Task: estimate the r²SCAN result for Ba on Hf's site next to a vacancy of O in monoclinic HfO2 (P21/c) (charge -2, on the O site with 3 Hf at 2.04 to 2.14 Å, atom: Ba with 8 O at 2.39 to 3.37 Å, part of the defect) (remark: the vacancy's electrons may be shared out unevenly).
Answer: Bader charge of Ba (ground state) 1.44 e